Relaxed structures from a DFT study of interstitial H near the interface of ZrO2/SiO2 on Si(001)

They can include metastable forms and reference structures, such as a clean host or a free molecule. Learned potentials proposed many of the starting structures, and made any amorphous part.

A periodic cell (H5O130Si122Zr33, charge -1), relaxed in HSE06:
290
Lattice="10.8885 0 0 0 10.8885 0 1.0815 -0.3679 38.1182" pbc="T T T"
O 3.014 8.266 -0.003
O 2.858 2.727 0.21
Si 4.037 3.849 0.311
O 8.316 8.117 0.268
Si 9.464 9.264 0.3
Si 2.005 7.047 0.392
Si 1.599 1.725 0.452
Si 7.199 6.972 0.527
Si 4.102 9.391 0.461
Si 7.51 1.795 0.6
Si 9.177 3.572 0.653
Si 0.244 8.141 1.572
Si 8.483 0.017 1.746
Si 2.827 0.053 1.657
Si 5.674 2.779 1.685
Si 3.027 5.461 1.74
Si 8.302 5.384 1.833
Si 5.63 8.193 1.778
Si 0.101 2.756 1.885
Si 4.27 1.381 3.01
Si 9.782 6.795 3.026
Si 1.524 9.528 3.029
Si 1.558 4.16 3.094
Si 7.03 9.574 3.077
Si 9.779 1.293 3.224
Si 6.92 4.104 3.189
Si 4.335 6.801 3.156
Si 5.625 0.028 4.412
Si 2.923 2.743 4.403
Si 2.907 8.189 4.413
Si 8.399 8.167 4.396
Si 8.344 2.708 4.465
Si 0.21 5.489 4.465
Si 0.251 10.834 4.522
Si 5.637 5.467 4.563
Si 1.599 1.375 5.812
Si 6.974 1.367 5.808
Si 4.241 4.084 5.831
Si 9.726 4.094 5.799
Si 1.56 6.848 5.807
Si 7.05 6.838 5.829
Si 4.277 9.545 5.789
Si 9.727 9.5 5.824
Si 8.353 0.002 7.138
Si 2.942 0.021 7.183
Si 0.204 2.731 7.154
Si 5.627 2.732 7.164
Si 2.901 5.477 7.16
Si 8.384 5.452 7.187
Si 5.652 8.194 7.161
Si 11.085 8.162 7.189
Si 4.303 1.382 8.55
Si 9.705 1.368 8.5
Si 1.549 4.121 8.511
Si 6.986 4.088 8.521
Si 4.282 6.816 8.518
Si 1.56 9.534 8.524
Si 7.016 9.553 8.525
Si 9.732 6.812 8.561
Si 5.681 0.025 9.892
Si 11.044 -0.015 9.851
Si 8.332 2.713 9.875
Si 2.941 2.793 9.856
Si 11.088 5.448 9.906
Si 5.635 5.453 9.884
Si 2.94 8.188 9.884
Si 8.353 8.185 9.898
Si 1.548 1.39 11.092
Si 9.668 4.096 11.213
Si 1.571 6.827 11.242
Si 6.971 6.829 11.243
Si 4.344 9.54 11.231
Si 7.009 1.362 11.309
Si 4.299 4.115 11.293
Si 9.69 9.544 11.287
Si 2.957 0.102 12.421
Si 11.041 2.665 12.446
Si 2.952 5.526 12.631
Si 8.327 5.481 12.589
Si 11.092 8.181 12.597
Si 8.31 -0.037 12.717
Si 5.656 2.736 12.673
Si 5.665 8.18 12.67
Si 1.506 4.054 13.721
Si 1.655 9.618 13.752
Si 9.761 1.337 13.937
Si 4.258 1.329 13.959
Si 6.992 4.14 14.024
Si 9.71 6.835 13.959
Si 4.237 6.919 14.095
Si 6.989 9.483 14.187
Si 2.59 2.536 15.089
Si 10.913 5.194 15.086
Si 0.533 0.191 15.162
Si 8.694 2.987 15.185
Si 3.259 8.793 15.239
Si 5.078 10.412 15.254
Si 5.837 5.751 15.357
Si 8.223 7.851 15.514
O 1.541 1.395 15.599
O 9.81 4.098 15.654
O 7.037 6.77 15.772
H 0.796 5.81 16.185
O 2.979 3.375 16.417
O 8.111 2.229 16.497
O 11.157 10.241 16.543
H 5.353 -0.051 16.654
O 2.47 8.696 16.698
O 5.154 5.341 16.767
O 8.875 8.082 17.003
Si 1.242 9.381 17.541
Si 7.852 2.687 18.033
Si 2.532 3.415 17.977
O 6.434 3.472 18.017
O 1.033 4.048 18.119
O 10 5.925 18.073
Si 5.303 4.61 18.2
O 11.208 8.241 18.204
Si 9.766 7.514 18.259
O 2.547 1.916 18.53
O 9.203 3.479 18.474
O 3.796 4.191 18.654
Si 10.458 4.501 18.72
O 1.866 10.302 18.698
O 7.571 1.394 18.915
O 5.911 5.554 19.356
Si 1.984 0.798 19.537
O 9.044 7.788 19.697
O 11.392 1.302 19.994
O 6.673 10.056 19.989
Si 7.528 0.527 20.274
O 10.648 4.663 20.298
O 9.105 0.235 20.598
O 2.941 0.631 20.808
Si 6.359 5.204 20.885
O 7.805 4.54 21.101
Si 10.366 1.019 21.2
Si 9.204 8 21.31
Zr 5.955 8.832 21.36
O 5.27 4.172 21.526
O 6.957 1.276 21.561
O 6.364 6.67 21.578
O 3.246 5.774 21.716
O 4.102 8.218 21.663
O 10.373 8.944 21.722
Zr 9.643 4.432 21.939
O 9.974 2.371 22.073
O 9.309 6.577 22.137
O 7.856 8.569 22.093
O 2.828 3.19 22.196
O 1.56 7.683 22.226
Si 3.873 4.4 22.272
O 11.143 0.264 22.41
Si 3.054 7.228 22.377
Zr 3.134 1.066 22.736
O 5.426 10.254 22.669
O 11.242 4.792 23.25
Zr 0.762 9.214 23.216
O 2.676 9.976 23.296
H 7.273 2.841 23.437
Zr 7.563 6.741 23.417
Zr 6.705 0.941 23.524
O 4.767 1.878 23.702
O 1.669 1.809 23.817
O 3.813 4.639 23.921
O 6.382 5.175 23.911
O 8.795 4.889 24.04
O 3.404 7.283 24.045
O 8.603 0.863 24.128
Zr 10.487 1.387 24.118
Zr 1.836 3.81 24.236
O 5.895 7.734 24.156
Zr 4.438 9.325 24.312
Zr 10.42 6.02 24.818
O 11.494 7.808 24.78
O 8.755 7.465 24.885
O 10.998 10.529 24.931
Zr 7.321 3.778 25.124
Zr 4.973 6.039 25.075
O 6.129 10.283 25.061
O 3.638 0.264 25.304
O 10.997 3.017 25.349
O 6.63 1.824 25.576
O 1.36 5.462 25.567
Zr 4.528 2.159 25.763
O 2.713 3.019 25.991
O 5.498 4.095 26.042
Zr 2.11 7.307 26.175
O 3.7 8.724 26.183
O 6.711 6.3 26.445
O 3.72 6.053 26.642
O 8.707 9.735 26.582
O 9.794 6.02 26.716
Zr 6.974 -0.16 26.78
Zr 8.338 7.597 26.888
Zr 10.597 10.409 26.945
O 7.94 3.764 27.073
O 1.327 9.111 27.095
Zr 3.083 10.456 27.113
O 1.528 0.79 27.151
O 9.95 1.442 27.169
Zr 0.964 2.73 27.245
O 4.749 0.953 27.475
O 6.575 8.937 27.702
Zr 6.519 4.953 28.034
O 1.843 6.818 28.214
O 10.006 7.945 28.17
O 7.28 1.158 28.308
O 10.407 3.933 28.32
Zr 8.886 2.521 28.508
O 2.265 3.758 28.467
O 4.925 3.737 28.641
Zr 3.379 5.468 28.641
O 8.056 6.195 28.691
Zr 9.994 5.887 28.875
O 5.199 6.472 28.974
O 2.846 9.621 29.101
O 10.652 10.329 29.054
Zr 0.859 8.512 29.176
Zr 5.605 1.893 29.317
Zr 5.809 8.396 29.516
O 0.876 1.906 29.594
O 7.302 3.467 29.576
O 5.424 10.53 29.834
O 3.729 1.516 30.04
O 11.05 6.958 30.307
O 9.223 1.854 30.427
Zr 2.352 2.971 30.368
O 2.877 5.121 30.533
O 7.395 8.244 30.557
Zr 3.643 10.379 30.723
Zr 10.877 0.499 30.764
O 9.571 4.619 30.963
O 4.513 8.525 31.125
O 0.921 9.369 31.089
O 5.859 2.485 31.426
Zr 7.929 3.234 31.551
O 1.961 0.866 31.805
O 1.092 3.699 31.885
Si 7.716 8.433 32.124
O 3.543 3.409 32.237
Si 10.605 4.499 32.181
O 7.101 4.931 32.284
Zr 11.166 7.89 32.337
O 2.445 7.226 32.443
O 9.18 7.889 32.402
O 9.882 0.107 32.484
O 7.46 9.974 32.522
Zr 2.542 5.197 32.639
Si 4.848 2.603 32.691
O 7.833 1.732 32.844
O 11.249 5.833 32.813
O 3.217 9.851 32.92
O 6.547 7.595 32.962
Si 8.413 0.264 33.123
O 4.256 1.136 33.09
Zr 4.102 7.973 33.15
Si 2.748 0.487 33.187
O 4.771 5.957 33.173
O 9.83 3.601 33.323
Si 6.415 5.948 33.293
O 5.438 3.303 34.049
O 11.199 8.719 34.155
O 1.933 0.794 34.517
O 2.444 5.23 34.612
O 7.22 5.841 34.715
O 8.27 0.077 34.751
Si 10.018 3.443 34.962
O 3.442 7.634 35.027
O 11.535 2.888 35.341
O 8.83 2.504 35.493
O 9.65 4.904 35.543
O 9.282 7.456 35.48
O 3.504 2.525 35.566
Si 5.126 2.79 35.571
Si 2.467 6.475 35.634
Si 10.772 8.137 35.58
O 6.224 1.581 35.735
Si 1.975 1.945 35.659
Si 8.502 6.055 35.691
Si 7.834 1.25 35.764
O 11.855 7.003 35.963
O 5.441 3.786 36.833
O 10.805 9.216 36.832
O 1.89 1.239 37.122
O 2.892 5.898 37.103
O 7.863 6.006 37.189
O 8.16 0.786 37.273
H 10.746 3.632 37.449
H 5.832 9.598 37.372

A periodic cell (H4O130Si122Zr33), relaxed in r2SCAN:
289
Lattice="10.8885 0 0 0 10.8885 0 1.0815 -0.3679 38.1182" pbc="T T T"
O 2.869 2.732 0.148
O 8.331 8.111 0.223
Si 4.047 3.859 0.284
Si 9.471 9.27 0.3
Si 1.609 1.733 0.43
Si 2.01 7.041 0.402
Si 4.111 9.378 0.422
Si 7.212 6.969 0.515
Si 7.528 1.801 0.584
Si 9.2 3.581 0.618
Si 2.844 0.05 1.619
Si 0.257 8.15 1.566
Si 8.497 0.026 1.738
Si 5.69 2.788 1.657
Si 3.049 5.461 1.734
Si 8.326 5.385 1.811
Si 5.645 8.198 1.755
Si 0.12 2.767 1.865
Si 4.289 1.381 2.98
Si 9.8 6.795 3.014
Si 1.549 9.535 3.012
Si 1.579 4.159 3.083
Si 4.36 6.806 3.141
Si 7.046 9.576 3.06
Si 9.803 1.301 3.209
Si 6.942 4.105 3.169
Si 5.645 0.033 4.394
Si 2.948 2.74 4.385
Si 2.931 8.194 4.397
Si 8.42 8.171 4.381
Si 8.367 2.711 4.452
Si 0.234 5.493 4.453
Si 5.665 5.471 4.545
Si 0.278 10.842 4.505
Si 1.627 1.377 5.8
Si 7 1.367 5.792
Si 4.27 4.084 5.81
Si 9.752 4.096 5.786
Si 7.077 6.841 5.816
Si 1.588 6.851 5.793
Si 4.303 9.548 5.774
Si 9.754 9.503 5.804
Si 8.383 0.003 7.122
Si 0.235 2.734 7.141
Si 5.656 2.735 7.148
Si 2.932 5.478 7.143
Si 5.682 8.197 7.147
Si 2.971 0.023 7.171
Si 8.414 5.456 7.174
Si 0.225 8.166 7.173
Si 4.336 1.384 8.534
Si 9.737 1.368 8.485
Si 1.584 4.123 8.499
Si 7.019 4.089 8.507
Si 4.316 6.815 8.502
Si 9.766 6.815 8.547
Si 1.591 9.534 8.51
Si 7.051 9.552 8.512
Si 11.078 -0.013 9.838
Si 2.978 2.794 9.843
Si 5.719 0.029 9.877
Si 8.368 2.715 9.861
Si 5.671 5.454 9.873
Si 11.122 5.452 9.892
Si 2.973 8.186 9.868
Si 8.389 8.184 9.888
Si 1.585 1.392 11.078
Si 9.705 4.097 11.201
Si 1.609 6.826 11.229
Si 7.013 6.822 11.237
Si 4.383 9.539 11.208
Si 7.047 1.366 11.296
Si 4.34 4.112 11.284
Si 9.726 9.546 11.276
Si 3 0.102 12.399
Si 11.081 2.67 12.434
Si 2.989 5.519 12.618
Si 8.368 5.472 12.59
Si 11.132 8.184 12.585
Si 8.35 -0.029 12.706
Si 5.701 2.737 12.67
Si 5.705 8.183 12.65
Si 1.547 4.049 13.72
Si 1.701 9.621 13.731
Si 4.3 1.322 13.944
Si 9.804 1.344 13.927
Si 9.759 6.832 13.949
Si 7.044 4.124 14.04
Si 4.282 6.91 14.07
Si 7.026 9.493 14.17
Si 0.58 0.198 15.137
Si 2.64 2.526 15.077
Si 10.965 5.198 15.087
Si 8.758 2.98 15.21
Si 3.304 8.778 15.208
Si 5.886 5.756 15.336
Si 5.114 10.408 15.25
Si 8.264 7.861 15.479
O 1.589 1.393 15.628
O 9.871 4.101 15.691
O 7.083 6.776 15.773
H 0.866 5.827 16.169
O 3.078 3.372 16.397
O 8.216 2.209 16.544
O 11.177 10.22 16.504
H 5.38 -0.053 16.655
O 2.498 8.65 16.664
O 5.198 5.366 16.759
O 8.916 8.108 16.976
Si 1.276 9.361 17.482
Si 2.624 3.424 17.949
O 6.517 3.496 17.998
O 10.052 5.937 18.029
Si 7.939 2.718 18.057
O 1.117 4.046 18.086
Si 5.375 4.626 18.176
Si 9.807 7.526 18.211
O 11.251 8.249 18.207
O 2.66 1.925 18.522
O 9.29 3.506 18.513
O 1.923 10.301 18.617
O 3.872 4.206 18.655
Si 10.552 4.53 18.68
O 7.659 1.485 19.027
O 5.998 5.571 19.336
Si 2.039 0.783 19.456
O 9.07 7.797 19.656
O 11.45 1.33 19.907
O 6.788 10.119 19.999
O 10.791 4.749 20.257
Si 7.609 0.597 20.365
O 9.182 0.296 20.723
O 2.935 0.539 20.771
Si 6.446 5.207 20.859
O 7.902 4.57 21.12
Si 10.503 1.076 21.179
Zr 6.039 8.791 21.244
Si 9.262 8.044 21.251
O 5.35 4.189 21.504
O 6.409 6.678 21.551
O 10.418 9.035 21.638
O 7.018 1.312 21.675
Zr 9.794 4.519 21.901
O 3.312 5.734 21.861
O 4.16 8.257 21.989
O 7.911 8.599 22.046
O 10.135 2.434 22.051
O 9.411 6.645 22.109
O 3.015 3.093 22.316
O 1.579 7.672 22.278
O 11.39 0.359 22.366
Si 4.013 4.352 22.362
Si 3.058 7.187 22.51
O 5.609 10.187 22.558
Zr 2.756 0.986 22.701
Zr 0.678 9.191 23.246
O 11.36 4.867 23.256
Zr 7.647 6.745 23.391
O 2.556 9.956 23.494
Zr 6.531 0.951 23.597
O 5.843 2.787 23.892
O 6.502 5.211 23.943
O 1.538 1.949 23.951
O 3.92 4.594 24.024
O 8.888 4.875 23.977
O 8.423 1.939 24.118
O 5.935 7.71 24.147
Zr 4.526 9.285 24.095
O 4.264 0.892 24.161
Zr 10.419 1.614 24.164
O 3.386 7.254 24.179
Zr 1.901 3.92 24.332
O 11.457 7.829 24.819
O 10.62 10.613 24.798
Zr 10.421 5.978 24.929
O 8.772 7.453 24.916
Zr 7.434 3.617 24.987
O 6.191 10.178 24.998
Zr 5.08 6.061 25.128
O 10.954 3.233 25.428
O 1.437 5.535 25.646
Zr 4.652 2.368 25.68
O 6.641 1.624 25.84
O 2.749 3.023 26.044
O 5.587 4.144 26.119
O 3.648 9.105 26.057
Zr 2.167 7.417 26.152
O 6.692 6.35 26.497
O 8.578 9.77 26.635
O 3.808 6.232 26.693
O 9.773 5.981 26.788
Zr 6.742 -0.213 26.863
O 1.502 0.79 26.909
Zr 8.273 7.615 26.935
Zr 10.486 10.404 26.892
O 7.948 3.733 27.007
O 9.936 1.463 27.072
O 1.244 9.128 27.09
O 4.619 0.864 27.26
Zr 0.949 2.753 27.283
Zr 2.984 10.484 27.346
O 6.493 8.788 27.727
Zr 6.503 4.897 28.003
O 1.886 6.921 28.233
O 9.916 7.947 28.215
O 7.229 1.082 28.406
O 10.363 3.893 28.372
Zr 8.831 2.471 28.453
O 2.215 3.831 28.47
O 4.875 3.66 28.596
Zr 3.344 5.529 28.658
O 7.986 6.186 28.73
Zr 9.912 5.834 28.948
O 10.58 10.375 29.005
O 5.201 6.382 29.055
Zr 11.632 8.5 29.186
O 2.693 9.664 29.169
Zr 5.582 1.908 29.339
O 0.927 1.857 29.475
O 7.282 3.466 29.548
Zr 5.824 8.289 29.568
O 5.353 10.454 29.725
O 3.694 1.473 29.985
Zr 2.342 2.975 30.348
O 11.025 6.913 30.323
O 9.245 1.887 30.41
O 2.889 5.126 30.554
O 7.439 8.224 30.59
Zr 10.849 0.509 30.747
Zr 3.654 10.355 30.775
O 9.528 4.654 30.956
O 4.479 8.496 31.137
O 11.686 9.365 31.093
O 5.82 2.471 31.393
Zr 7.917 3.234 31.549
O 1.93 0.857 31.784
O 1.039 3.67 31.832
O 3.502 3.363 32.239
Si 10.571 4.49 32.168
Si 7.699 8.406 32.172
O 7.051 4.922 32.26
Zr 11.14 7.876 32.38
O 9.846 0.112 32.469
O 2.414 7.21 32.463
O 9.147 7.837 32.487
O 7.425 9.953 32.542
Si 4.822 2.57 32.681
Zr 2.517 5.173 32.665
O 7.773 1.711 32.815
O 11.228 5.798 32.836
O 3.151 9.823 32.929
O 4.238 1.076 33.018
O 6.494 7.576 32.971
Si 8.38 0.255 33.124
Si 2.701 0.472 33.18
O 4.728 5.92 33.194
Zr 4.071 7.951 33.206
O 9.771 3.576 33.281
Si 6.377 5.922 33.3
O 5.433 3.267 34.022
O 11.199 8.737 34.172
O 1.901 0.793 34.506
O 2.413 5.194 34.636
O 8.258 0.08 34.748
O 7.201 5.816 34.706
Si 9.981 3.441 34.936
O 3.397 7.601 35.057
O 11.504 2.887 35.288
O 3.483 2.529 35.515
O 8.777 2.523 35.471
O 9.648 4.918 35.49
O 9.249 7.472 35.463
Si 1.949 1.957 35.643
Si 5.109 2.785 35.562
Si 10.745 8.142 35.593
O 6.194 1.562 35.733
Si 8.489 6.055 35.679
Si 2.416 6.437 35.669
Si 7.81 1.248 35.768
O 11.803 6.974 35.96
O 5.435 3.808 36.793
O 10.807 9.233 36.824
O 1.871 1.259 37.104
O 2.849 5.863 37.127
O 7.864 5.988 37.178
O 8.165 0.775 37.262
H 5.839 9.576 37.325
H 10.768 3.641 37.41
O 4.111 7.871 38.069
